| Formula | Space group | System | Method | Remark | Result |
|---|---|---|---|---|---|
| amorphous oxide of In and Zn in the atomic ratio 1:2 | - | O atom (neighbours Zn at 1.92 Å (which has 4 O), Zn at 1.94 Å (3 O), Zn at 2.05 Å (4 O), In at 2.14 Å (6 O); 2.52 Å from the defect) at an O vacancy (charge 0; the missing O was bonded to 2 In and 2 Zn; nearest metals Zn at 1.7 Å, In at 1.8 Å, In at 2.1 Å, Zn at 2.9 Å and Zn at 3.5 Å) | r2SCAN ΔSCF | not checked against measurements; a learned potential made the glass; it may ionize in a larger cell | O 1s core-level shift (CLS) from the mean O binding energy in the pristine film 0.11 eV |
| AlN(10-10), with one NH2 on each top Al and one H on each top N | - | Hf atom (in C6H18HfN3; bonded to 3 N, and to 2 N of the surface) of the adsorbed product of the step N-H* + Hf(NMe2)4 → N-Hf(NMe2)3* + HNMe2, coverage 1.08 per nm² | PBEsol ΔSCF on r2SCAN+rVV10 geometries | its lab check passed, but had no case like this; its calibration, in a metal, may not carry over; the product may have lower forms; less sure for a transition metal in a compound | Hf 4f7/2 core-electron binding energy (CEBE) from the adsorbate-free substrate's vacuum level on a scale anchored to one measured line 18.70 eV |
| amorphous Al2O3 surface with an OH density of 7.2 nm⁻² | - | reaction triazole* → triazole at a full inhibitor layer of 1,2,4-triazole (bound by triazole + OH* → C2H2N3* + H2O; 2.7 per nm²), A = 1.11 nm² per cell | transition-state theory on r2SCAN+rVV10 | this method missed its lab check on layers' densities and losses; one patch of a glass that a learned potential made; the saddle may be that of another motion; the slab has a lower form | common logarithm of the net per-site reaction rate in s⁻¹ at 150 °C, competition from other reactions ignored -2.4; common logarithm of the net per-site reaction rate in s⁻¹ at 250 °C, competition from other reactions ignored 1.5; common logarithm of the net per-site reaction rate in s⁻¹ at 350 °C, competition from other reactions ignored 4.1; common logarithm of the net per-site reaction rate in s⁻¹ at 450 °C, competition from other reactions ignored 6.0 |
| OH-terminated α-cristobalite SiO2(101) bearing 4.9 single Si–OH groups per square nanometer | - | Al atom (in C6H19AlN3; bonded to 3 N, and to O of the surface) of reacted Al(NMe2)3 (turned into C6H19AlN3 (with H from the slab, on O)), surface coverage 0.61 nm⁻² | r2SCAN+rVV10 | other products may be lower | shortest Al–N bond length 1.79 Å; longest Al-N bond distance 1.99 Å; Al–O(surf) bond length 1.72 Å; height above the topmost non-hydrogen atom of the adsorbate-free surface 1.6 Å |
| a-InGaZnO4 cooled at a rate of 3 × 10¹² K/s | - | In atom (bonded to 6 O; 3.83 Å from the defect) at interstitial H (charge -1; as H on metal; nearest metals In at 1.8 Å, Ga at 1.9 Å, Ga at 2.5 Å, Ga at 2.8 Å and In at 3.8 Å) | DFT-r2SCAN | not checked against measurements; a learned potential made the glass; usually not the lowest form at this charge; includes a lasting rearrangement of the glass; without the cell's charged background, about 0.2 eV higher per unit of positive charge; with the core hole its sign may differ | initial-state In 1s core-level binding energy shift relative to the In average in the defect-free film -0.64 eV; initial-state In 1s core-level binding energy shift relative to the same atom in the defect-free structure -0.03 eV |
| H2O2 adsorbed on a free monolayer of MoS2, with one top S in 16 missing | - | coverage 0.72 per nm², intact | HSE06-D3//r2SCAN+rVV10 | not checked against measurements; at best metastable, as a reacted form is lower in r2SCAN+rVV10 | adsorbate binding energy Eb (more negative = stronger binding) -0.27 eV |
| Ru | P6_3/mmc, no. 194 | vacancy-trapped bromine, nearest neighbors of Br: 12 Ru | DFT-r2SCAN | - | net Bader charge of bromine -0.27 e; QTAIM atomic basin volume of Br 15.1 Å^3 |
| the gas-phase reaction Al(C2H5)2(hfac) → AlH(C2H5)(hfac) + C2H4 | - | hfac: hexafluoroacetylacetonate | CCSD(T)//PBE0-D3(BJ) | the same calculation in ωB97M-V missed its lab check on main-group barriers | one-step enthalpy of activation, 298 K 220.5 kJ/mol |
| adsorbed CH3F on the clean (001) surface of C54-TiSi2 | - | associative (non-dissociative) adsorption at 0.64 nm⁻² | RPBE | not checked against measurements; the thin slab distorts; the surface is metastable, as it has a lower form | adsorbate binding energy Eb (more negative = stronger binding) -0.22 eV |
| clean (110) surface of molybdenum | - | reaction Hf(NMe2)4 → C8H23HfN4* + H* (by C-H scission; Hf(NMe2)4 = tetrakis(dimethylamido)hafnium) at a full inhibitor layer of butylphosphonic acid (bound by BuPO3H2 → PC4H10O3* + ½ H2; 5.9 per nm²), cell footprint 1.54 nm², gas pressure set to 10 Pa | transition-state theory on r2SCAN+rVV10 | not checked against measurements; a surface atom is drawn up, over an unknown barrier; from a constrained structure, not a true saddle; its electronic state is in doubt; the inhibitors move aside, over an unknown barrier; with estimated vibrations | base-10 logarithm of the Arrhenius A factor for reaction from the adsorbed precursor state in s⁻¹ at 250 °C 9.1; log10 of the rate constant from the adsorbed state in s⁻¹ at 250 °C -82.6 |
| the second transition state in the aqueous cleavage of the Ga-As bond of Ga(OH)2(H2O)-AsH2 (a cluster model of GaAs) by water | - | 4 further explicit waters, in pure water, hydrolysis; at this point: Ga-As breaks | ωB97M-V/SMD//B3LYP-D4 | - | Ga-As Wiberg bond order (bond to the leaving group) 0.25; IAO atomic charge at the Ga centre 1.28 e; intrinsic atomic orbital (IAO) charge of the departing arsenic 0.21 e |
| bare (110) face of NiAl | - | C atom (bonded to 3 H and Si; one of 2 alike) of intact adsorbed SiMe2(NMe2)2, surface coverage 1.08 nm⁻² | r2SCAN+rVV10 | - | r(C-H) 1.09 Å; r(C-Si) 1.85 Å; height above the topmost non-hydrogen atom of the adsorbate-free surface 3.4 Å |
| otherwise Cl-covered Si(001)-2×1 | - | reaction SbH3(g) → SbH2* + H* (dissociative adsorption) at the two atoms of one dimer (bare Si and bare Si), 2.36 nm² cell | r2SCAN+rVV10 | - | TS bond length of the new Sb-Si bond 2.60 Å; TS bond length of the new H-Si bond 2.27 Å; TS bond length of the scissile Sb-H bond 1.79 Å; transition-state ν_imag (lower bound) 755 1/cm |
| Pd in place of one Al atom 2.5 Å below the Al/Sc-terminated Al3Sc(111) surface | - | - | BEEF-vdW on rescaled rev-vdW-DF2 geometries | the same calculation in rev-vdW-DF2 missed its lab check on pure metals | formation energy of substitutional Pd on the Al site (referenced to the elemental solids) -0.66 eV; E_segr from a like site at 4.9 Å depth to this site (negative if exothermic) 0.17 eV |
| amorphous Si3N4 with 4.3 NH2 and 4.3 NH per 100 Å² versus amorphous SiO2 with 4.1 OH per 100 Å² | - | initial uptake of tricarbonyl(trimethylenemethane)ruthenium after the inhibitor acetic acid (100 Pa; a layer with a one-molecule gap in each cell wherever it stays), 10 Pa precursor partial pressure | transition-state theory on HSE06-D3(BJ)//r2SCAN+rVV10 (no better than guessing on published processes) | r2SCAN+rVV10 missed its lab check on sticking probabilities; first steps on ideal surfaces, not a film's selectivity; one patch of a glass that a learned potential made; the limits are for a further step that takes 1 s or no time; the reference surface relaxed to a lower form; the slab has a lower form; this approach missed its lab check on selectivity; uptake on Si3N4 may be too low | lower limit of lg(r_Si3N4/r_SiO2) at 150 °C -3.0; lower limit of lg(r_Si3N4/r_SiO2) at 250 °C -2.8; log10 of the Si3N4/SiO2 uptake rate ratio, upper limit, at 150 °C -1.2; log10 of the Si3N4/SiO2 uptake rate ratio, upper limit, at 250 °C 1.6 |
| Mo2N (molybdenum nitride) | I4_1/amd, no. 141 | Mn diffusion by exchange with a vacancy, Mo-site substitutional–vacancy pair, vacancy also on the Mo site | RPBE on r2SCAN geometries | - | Mn magnetic moment at the saddle point 2.42 μB |